{"compound": "Sr₂OsH₆", "space_group": "Fm3̄m", "system": "300 K", "method": "r2SCAN meta-GGA", "lattice heat diffusivity [mm²/s]": 7.4, "heat-capacity-weighted anharmonic linewidth (% of frequency)": 0.99}